Calculated properties

Zr<sub>3</sub>CN (R3c, no. 161), biaxially strained by +3% in the (0001) plane, cell otherwise fixed by PET-OMat-S (machine-learned potential) -> energy relative to the unstrained cell 31.93 meV/atom, mean in-plane stress, positive in tension 10.88 GPa
ZrSi<sub>2</sub>N<sub>4</sub> (Pm, no. 6), +2% [100] uniaxial strain by DFT-r2SCAN -> volume 12.3 Å³ per atom
AlBSb<sub>2</sub> (P3m1, no. 156) by DFT-PBE -> volume 24.1 Å³ per atom
TiTaN<sub>2</sub> (P-6m2, no. 187), at 2 GPa by PET-MAD-S 1.6 (machine-learned potential) -> volume 10.0 Å³ per atom
InAlPSb (Pmm2, no. 25) by DFT-PBEsol -> volume 27.0 Å³ per atom
HgZn<sub>2</sub>Te<sub>3</sub> (P6<sub>3</sub>mc, no. 186) by Stillinger-Weber (force field) -> elastic constant C44 15.01 GPa, Poisson's ratio (Hill average) 0.336, longitudinal speed of sound in a polycrystal 3.339 km/s, transverse speed of sound in a polycrystal 1.661 km/s, elastic Debye temperature 178.5 K
RuCo<sub>3</sub>Si<sub>4</sub> (R3, no. 146), +1% (0001) biaxial strain by DFT (LDA) -> density of states within about 0.2 eV of the Fermi level 0.719 states/eV per atom, spin polarisation near the Fermi level -11.89 %, largest spin moment on one atom 0.097 μB
W<sub>4</sub>Se<sub>3</sub>Te<sub>5</sub> (Pm, no. 6), +1% (001) biaxial strain by DFT-r2SCAN -> density of states within about 0.4 eV of the Fermi level 0.226 states/eV per atom